Calculated properties

Hf$_{2}$P$_{4}$Pd$_{4}$Ti [Pm] by r2SCAN => bulk modulus 155 GPa
Al$_{3}$CoTa$_{2}$ [R-3m] by r2SCAN => bulk modulus 180 GPa
Ag$_{4}$Sr$_{3}$Zn$_{2}$ [C2/m] by r2SCAN => bulk modulus 41 GPa
Al$_{12}$RuY$_{4}$ [Im-3m] by r2SCAN => bulk modulus 90 GPa
Ca$_{4}$N$_{8}$Ta$_{3}$Zr [R-3m] by r2SCAN => bulk modulus 204 GPa
Mn6O5F7 [C2] by r2SCAN+U => bulk modulus 123 GPa
Sr2TaO4 [I4/mmm] by r2SCAN => bulk modulus 145 GPa
Ba2U2O7 [Imma] by r2SCAN+U => bulk modulus 112 GPa
AuFe$_{2}$Pd$_{9}$ [P4/mmm] by r2SCAN => bulk modulus 182 GPa
gillardite (Cl$_{2}$Cu$_{3}$H$_{6}$NiO$_{6}$) by r2SCAN+U => bulk modulus 76 GPa
La4MgSn12 [Im-3m] by r2SCAN => bulk modulus 58 GPa
AuCaSnZn$_{2}$ [I4mm] by r2SCAN => bulk modulus 68 GPa